AlCl3* on Al/Rh-terminated RhAl(110) precovered with 3.0 CH2CHCH2/nm², surface cell area 1.01 nm² by rev-vdW-DF2 -> shortest bond from adsorbate Al to surface Rh 2.47 Å, shortest bond from adsorbate Al to surface Al 3.15 Å, shortest bond from adsorbate Cl to surface Rh 2.62 Å, longest Al-Cl bond length within the adsorbate 2.28 Å